With LDA, we obtain for a (101) slab of As2 Ba1 Ru2 (thickness t ≈ 8 Å (ordered-cell indices), P substitution at the outermost As sites) an electronic density of states near the Fermi level (within about 0.2 eV) of 0.800 states/eV per atom. With vdW-DF2, we obtain for a neutral Au vacancy defect (Vac_Au) (7-fold site) in Au3 Bi1 Mg4 in #166 (32-atom host supercell) an electronic density of states near the Fermi level (within about 0.4 eV) of 0.288 states/eV per atom. With LDA, we obtain for Sc2AlN3 in I4/mmm a cell volume per atom of 10.1 A^3/atom. With r2SCAN, we obtain for a Ge-on-Ti substitution (Ge_Ti) in B11 TiAu in #129 (on 1 of 16 sublattice sites) an a of 3.310 Å, a unit-cell edge length c of 6.129 Å, an average of the 14 shortest interatomic distances from the doping site of 2.983 Å and a ΔV_atom/V_atom of -0.224 %.